compound	symmetry	case	method	remark	formation energy from the elements [eV per atom]
CaSn$_{2}$Cd$_{3}$O$_{6}$	P4mm	-	rev-vdW-DF2	-	-1.34
Sr$_{2}$Pt$_{3}$ZnSb$_{4}$	P$\bar{4}$m2	-	r2SCAN+SOC	-	-0.76
C$_{7}$H$_{4}$BrNO	P2$_{1}$	-	r2SCAN+D3(BJ)-ATM	-	-0.02
RuCo$_{5}$	P$\bar{6}$2m	-	DFT-LDA	doubtful: it includes the strain energy of another functional's geometry	0.13
LaZrAgN	Cmcm	-	SCAN	doubtful: it includes the strain energy of another functional's geometry	-1.09
Tl$_{2}$GeI$_{4}$	I4/mmm	-	r²SCAN	-	-0.65
Hf$_{4}$FeCu$_{3}$	Pmmm	-	MACE-MPA-0 (machine-learned potential)	-	-0.17
Sn$_{3}$SeTe$_{2}$	I4/mmm	-	MS-B86bl	-	-0.27
Ti$_{5}$Mo$_{4}$Ni	P4/mmm	-	MS1	doubtful: it includes the strain energy of another functional's geometry	-0.12
CrMoIr$_{2}$	P2/m	-	optB88-vdW	doubtful: it includes the strain energy of another functional's geometry	-0.25
IrCoZnGa	F$\bar{4}$3m	-	RPA@r2SCAN	doubtful: it includes the strain energy of another functional's geometry	-0.28
Hf$_{4}$Mn$_{2}$Fe$_{3}$Co$_{3}$	P$\bar{1}$	-	HSE	doubtful: it includes the strain energy of another functional's geometry	-0.02
Na$_{2}$AlNiO$_{4}$	P2/m	-	GGA-PBEsol	not the ground state	-1.90
MnFe$_{2}$Ge$_{3}$	Cmmm	-	r2SCAN+rVV10	-	-0.07
GaAlBAs$_{2}$P	P1	ordered, space group P1, 50% unlike pairs	TM	doubtful: it includes the strain energy of another functional's geometry	-0.11
LaCuSO	R3m	-	MACE-MPA-0 (machine-learned potential)	-	-1.87
C$_{20}$H$_{10}$Cl$_{8}$O$_{4}$	P$\bar{1}$	-	SevenNet-l3i5+D3(BJ) (machine-learned potential)	-	-0.26
Mn$_{2}$CoSi$_{3}$	Cmmm	-	RPA@PBEsol	not the ground state; doubtful: it includes the strain energy of another functional's geometry	-0.19
LaAuZnBi2	P3m1	-	r²SCAN	-	-0.52
Fe$_{3}$Pt$_{2}$	P$\bar{3}$m1	-	r²SCAN	doubtful: it includes the strain energy of another functional's geometry	0.03
MgHf$_{3}$C	Pm$\bar{3}$m	-	HSE	doubtful: it includes the strain energy of another functional's geometry	-0.39
HfTe$_{3}$Se	Ama2	-	GGA-PBEsol	-	-0.58
TaAl8	I4/mmm	-	HSE	-	-0.05
MgCdZn$_{2}$O$_{4}$	Pm	-	GGA-PBEsol	-	-1.66
Hf$_{2}$AuAs$_{4}$	P$\bar{4}$m2	-	PET-MAD-S 1.6 (machine-learned potential)	-	-0.64
GdLa$_{2}$O$_{4}$Cl	P4/mmm	-	SevenNet-l3i5 (machine-learned potential)	-	-3.28
Ba$_{4}$Mg$_{3}$Cd	P4/mmm	-	PET-OMAD-S (machine-learned potential)	-	-0.10
SrBaSb	I4/mmm	-	LAK	doubtful: it includes the strain energy of another functional's geometry	-0.88
SrLaVO4	Cmcm	-	HSE	doubtful: it includes the strain energy of another functional's geometry	-3.11
Y$_{3}$Co$_{2}$Zn$_{4}$	P$\bar{6}$	-	AM05	doubtful: it includes the strain energy of another functional's geometry	-0.24
HfWTi$_{2}$Si$_{4}$	Pmm2	-	GGA-PBEsol	-	-0.42
Sn$_{5}$Ge$_{10}$C	P3m1	-	HSE	doubtful: it includes the strain energy of another functional's geometry	0.32